According to r2SCAN, the (013) surface of TaRu2 (Pnma) has a γ_surf of 2.72 J/m².
According to r²SCAN+rVV10, LaAsP (P2₁/c, No. 14) has a bulk modulus B of 71 GPa.